DFT results

Al5 on S-deficient monolayer MoS₂ (freestanding, one S vacancy per 16 top S sites) (unreacted with the surface) was studied in rev-vdW-DF2 (remark: the same calculation in r2SCAN+rVV10 missed its lab check; the flat form isn't level), where its energy of the heaped or upright form less the flat-lying form equals 0.04 eV.